DFT results

Crystal & Case & Theory & Remark & Result \\
\hline
amorphous SiO2 slab with an areal density of 4.1 OH per nm² & etch step (*O)3Si(OH) + HF(g) → (*O)3SiF + H2O(g) (HF replacing OH), Si site with initial Si–O bond lengths of 1.59, 1.61, 1.64 and 1.65 Å, cell area 1.45 nm² & ωB97M-V//r2SCAN+rVV10 & r2SCAN+rVV10 missed its lab check on barriers; a lower path may exist; one patch of a glass that a learned potential made; one site of one small amorphous model; the surface is metastable, as it has a lower form & activation barrier (from the adsorbed state) 1.52 eV; transition-state energy (relative to the separated reactants) 0.90 eV; reverse barrier (from the adsorbed products) 1.71 eV \\
a-Al2O3 (7.2 OH/nm²) after the reaction O-H* + Mo(NMe2)4 → O-Mo(NMe2)3* + HNMe2 & reaction Mo(NMe2)3* + H2 → MoH(NMe2)2* + HNMe2, slab cell with a surface area of 1.11 nm² & HSE06-D3(BJ)//r2SCAN+rVV10 & not checked against measurements; a spin crossing wasn't calculated; a structure isn't fully relaxed; its electronic state is in doubt; one patch of a glass that a learned potential made; the path was followed in a higher electronic state; the precursor's own reaction is doubtful; the slab has a lower form & activation barrier (from the adsorbed state) 0.75 eV \\
otherwise clean Si(001)-2x1 strained in plane by −3.0% & reaction BH2* → BH* + H* (decomposition of an adsorbed fragment; the group's H moves to a surface Si atom that is three or more bonds from its site, and its B atom bonds to a surface Si atom that is two bonds from its site) at the two atoms of one dimer (Si-BH2 and Si-H), lateral cell area of 2.22 nm² & rev-vdW-DF2//r2SCAN+rVV10 & r2SCAN+rVV10 missed its lab check on barriers; a state with two lone dangling bonds may have a lower, spin-polarized form; the surface rearranged as it relaxed & activation barrier 1.65 eV; reverse barrier 1.79 eV \\
β-Si3N4(0001) (NH2: 6.0 nm⁻², NH: 6.0 nm⁻²) & etch step (*N)2(*NH)SiH + H2O(g) → (*N)2(*NH)Si(OH) + H2(g) (H2O replacing H), 1.50 nm² slab model & r2SCAN+rVV10 & this method missed its lab check on barriers & activation barrier (from the adsorbed state) 2.11 eV; transition-state energy (relative to the separated reactants) 1.49 eV; reverse barrier (from the adsorbed products) 2.91 eV \\
MgCl2 (10-14) surface & ligand transfer Cl* + HCOOH → HCOO* + HCl, which hands HCOO to a top Mg atom (originally bonded to 5 Cl), A = 1.56 nm² per surface cell & r2SCAN+rVV10 & this method missed its lab check on barriers; a lower path may exist & activation barrier (from the adsorbed state) 0.74 eV; transition-state energy (relative to the separated reactants) -0.35 eV; reverse barrier (from the adsorbed products) 0.03 eV; overall barrier (largest rise from any state to a later one, desorption included) 1.09 eV \\
aminated m-HfO2(001) with 3.8 bridging NH2/nm² and 3.8 bridging OH/nm² & reaction SiMe3(NMe2) → SiMe3* + NMe2* (SiMe3(NMe2) = (dimethylamino)trimethylsilane), slab cell with a surface area of 1.06 nm² & r2SCAN+rVV10 & this method missed its lab check on barriers; the slab has a lower form & activation barrier (from the adsorbed state) 0.98 eV; transition-state energy (relative to the separated reactants) 0.25 eV \\
clean TiN (100) facet & reaction APTES → C9H22NO3Si* + H* (by C-H scission, with the H going to the surface's N; APTES = (3-aminopropyl)triethoxysilane), slab cell with a surface area of 1.16 nm² & r2SCAN+rVV10 & this method missed its lab check on barriers; crowded by its periodic images & activation barrier (from the adsorbed state) 1.30 eV; transition-state energy (relative to the separated reactants) -1.69 eV \\
otherwise H-covered Si(001)-2×1 & reaction Si3H8(g) → SiH(SiH3)2* + H* (dissociative adsorption) at the two atoms of one dimer (bare Ge and bare Ge), 2.36 nm² cell & ωB97M-V//r2SCAN+rVV10 & r2SCAN+rVV10 missed its lab check on barriers & activation barrier (from the adsorbed state) 0.66 eV; transition-state energy (relative to the separated reactants) 0.00 eV; reverse barrier 2.30 eV; overall barrier (largest rise from any state to a later one) 0.66 eV \\
4H-SiC(0001), with one H on each top Si atom & reaction Si-H* + MoO2Cl2 → Si-MoO2Cl* + HCl, 0.98 nm² cell & rev-vdW-DF2//r2SCAN+rVV10 & r2SCAN+rVV10 missed its lab check on barriers; a lower path may exist; on the hexagonally stacked one of this polytype's two terraces & activation barrier (from the adsorbed state) 2.57 eV; transition-state energy (relative to the separated reactants) 2.30 eV \\
otherwise H-passivated Ge(110) surface & reaction SiH4(g) → SiH3* + H* (dissociative adsorption) at two bonded surface atoms (bare Ge and bare Ge), lateral cell area of 1.36 nm² & HSE06-D3(BJ)//r2SCAN+rVV10 with a CCSD(T) cluster correction & r2SCAN+rVV10 missed its lab check on barriers & activation barrier (from the adsorbed state) 0.89 eV; transition-state energy (relative to the separated reactants) 0.57 eV; reverse barrier 2.27 eV; overall barrier (largest rise from any state to a later one) 0.89 eV \\
fluorine-passivated wurtzite ZnO(10-10) with 11.9 fluorine atoms per nm² & ligand transfer F* + SiHCl(CH3)2 → H* + SiFCl(CH3)2, which hands H to a top Zn atom (originally bonded to 4 F and 1 O), A = 1.34 nm² per surface cell & RPBE//r2SCAN+rVV10 & r2SCAN+rVV10 missed its lab check on barriers; other bonds change too; the surface is metastable, as it has a lower form & activation barrier (from the adsorbed state) 0.75 eV; transition-state energy (relative to the separated reactants) 1.23 eV; reverse barrier (from the adsorbed products) 0.94 eV; overall barrier (largest rise from any state to a later one, desorption included) 1.23 eV \\
otherwise bare GaN(10-10) & reaction NH2* → NH* + H* (decomposition of an adsorbed fragment; the group's H moves to a surface N atom that is three or more bonds from its site, and its N atom bonds to a surface Ga atom that is two bonds from its site) at two bonded surface atoms (Ga-NH2 and N-H), lateral cell area of 1.32 nm² & ωB97M-V//r2SCAN+rVV10 & r2SCAN+rVV10 missed its lab check on barriers & activation barrier (from an intermediate) 1.69 eV; reverse barrier 1.29 eV \\